First-principles data

Calculations on Mg₄TaNbN₆ [C2, No. 5] with r2SCAN meta-GGA (remark: doubtful: the cell and its end members may not have kept one structure) yield an energy of mixing ΔE_mix (reference states: Mg₂TaN₃ and Mg₂NbN₃, both in space group C2/m) of 0.268 meV per atom.